DFT results

Na14Cd2O9 (P-3), C atom occupying an O lattice site, at (x, y, z) = (0.04, 0.69, 0.66), Wyckoff 6g by r2SCAN with HSE06 band edges (remark: further charges may be stable) -> unpaired electrons (charge +4) 0.00, unpaired electrons (charge +2) 0.00, unpaired electrons (charge +1) 1, unpaired electrons (charge 0) 2
Ca4Mg3Ag (P4/mmm), (104) surface, top layer Ca4Mg3Ag, then Ca4Mg3Ag by r²SCAN -> work function 3.16 eV
Ba2SrIn2O6 (I4/mmm), (101) surface, top layer InO, then O by r²SCAN -> surface energy 0.85 J/m²
Sn0.75Y0.25MgCu4 (F-43m), random alloy by r²SCAN -> mixing energy 18.4 meV/atom, interaction parameter 0.588 eV per shared site, density 7.40 g/cm³, volume above Vegard's law 0.5 %
AlAs, Si–vacancy pair moving on the Al sublattice, q = -2 by RPA+ on HSE06's orbitals (remark: this method missed its lab check) -> migration barrier (in all three dimensions) 2.43 eV
BaMnFeF7 (P21/c) by r2SCAN+U -> calculated least direct gap 1.81 eV
BiCuW2O8 (P-1), Bi on the Cu site by r2SCAN with HSE06 band edges (remark: further charges may be stable) -> transition level above valence band (+2/+1) 1.65 eV, transition level below conduction band (+2/+1) 0.70 eV, transition level above valence band (+1/0) 2.31 eV, transition level below conduction band (+1/0) 0.04 eV
Li2CuO2 (Immm), (011) surface, top layer Li, then O, from the bulk band edges by HSE -> ionization potential 4.26 eV